Simulation summary

1. (111) surface of silicon with one H atop every top-layer Si atom, etch step (*Si)Ge(OH)3 → *Si(OH) + Ge(OH)2(g) (Ge(OH)2 leaving), 1.15 nm² cell: rev-vdW-DF2//r²SCAN+rVV10 (remark: r2SCAN+rVV10 missed its lab check on desorption) ΔE$_r$ for forming the separated products 0.22 eV, energy of the desorbed gaseous product relative to its adsorbed state 0.40 eV
2. bare Pt(111) surface, reaction [C2H4O]H* + MoO2Cl2 → [C2H4O]MoO2Cl* + HCl at a full inhibitor layer of ethanol (bound by EtOH → C2H5O* + ½ H2; 4.2 per nm²), 1.67 nm² cell: r²SCAN+rVV10 (remark: not checked against measurements; an unconfirmed saddle; the reference layer relaxed to a lower form) E$_{TS}$ relative to the separated reactants -0.23 eV, energy barrier with respect to the adsorbed state 0.51 eV
3. CHC(O)CC(C)O* + O* → CC(O)CC(C)O* + OH* step on the (321) surface of Mo: rev-vdW-DF2 (remark: not checked against measurements) Δ$_r$E for separately adsorbed species 0.86 eV
4. monoclinic HfO$_2$ in P2$_1$/c, no. 14, interstitial boron, charge +2, spin 1/2, about C1 symmetry, nucleus: O with 1 B at 1.48 Å and 3 Hf at 2.20 to 2.26 Å, 1.48 Å from the atom with the most spin: r²SCAN on HSE06 geometries (remark: this charge is never the stable one) C$_Q$(¹⁷O) -3.10 MHz, spin density integrated over the atom's Voronoi cell 0.037 electrons
5. N interstitial within a freestanding 2H-MoTe$_2$ monolayer: dielectric-dependent range-separated hybrid r²SCAN (remark: a charge is only barely stable) ground-state charge for electron chemical potential at midgap 0.00 e, highest thermodynamically stable charge state 1 e, lowest thermodynamically stable charge state -1 e
6. (0001) surface of β-Si$_3$N$_4$ covered by 6.0 NH$_2$ and 6.0 NH per nm², reaction N-H* + ZrCp(NMe2)3 → N-Zr(C5H5)(NMe2)2* + HNMe2 (first ligand exchange), 1.50 nm² cell: transition-state theory on ωB97M-V//r²SCAN+rVV10 (remark: r2SCAN+rVV10 missed its lab check on barriers) base-10 logarithm of the rate constant (s⁻¹) at 100 °C, with the adsorbed state as the initial state -1.4, base-10 logarithm of the rate constant (s⁻¹) at 200 °C, with the adsorbed state as the initial state 1.5, base-10 logarithm of the rate constant (s⁻¹) at 300 °C, with the adsorbed state as the initial state 3.5, base-10 logarithm of the rate constant (s⁻¹) at 400 °C, with the adsorbed state as the initial state 4.8
7. monoclinic Ga$_2$O$_3$, lithium substitutional on gallium, on the Ga site with 4 O neighbours at a mean 1.84 Å, net spin 2 μB at charge 0 and 1 μB at charge -1: DFT (r2SCAN) (remark: the carrier changes its orbital on the way; the host also self-traps holes; from an extrapolated curve; such barriers missed their lab check, and real ones can be far lower) classical hole-capture energy barrier from the crossing of the configuration-coordinate curves, initial charge -1 0.00 eV, Marcus barrier for hole capture in charge state -1 0.00 eV
8. Si dangling bond (backed by two O and one Ge) with added OH near the interface of SiO2 on Ge(001), 1.1 Å into the amorphous SiO2 from interface 2: HISS (remark: one site in one model; a nearby site is lower; a lower state of another sort isn't counted; the site was built around H, so may be tight; a lower structure may be missing; not checked against measurements) OH-radical binding energy (bound if >0), q = 0 before and after binding 5.65 eV